Calculated properties

According to r2SCAN meta-GGA, an O atom (neighbours Ga at 1.97 Å (which has 5 O), In at 2.14 Å (4 O), In at 2.24 Å (6 O), In at 2.42 Å (5 O); 4.18 Å from the defect) at an O vacancy holding one H (charge 0; as H on metal; the missing O was bonded to 2 In, 1 Ga and 1 Zn; nearest metals In at 1.6 Å, Ga at 2.3 Å, Zn at 2.3 Å, In at 2.4 Å and Ga at 3.4 Å) in amorphous InGaZnO4 (cooled at 3 K/ps) (remark: not checked against measurements; a learned potential made the glass; it may ionize in a larger cell; this form is never the stable one in HSE06) has an isotropic ¹⁷O hyperfine coupling of -44.5 MHz, a principal ¹⁷O hyperfine value (smallest in size) of -35.6 MHz, a principal ¹⁷O hyperfine value (middle in size) of -35.7 MHz and a principal ¹⁷O hyperfine value (largest in size) of -62.1 MHz.
According to rev-vdW-DF2, c-[CCCHCHCH] adsorbed on Al<sub>3</sub>Ti(110) with Al termination (remark: this method missed its lab check) has a formation energy (against CH4(g) and H2(g)) of 5.84 eV.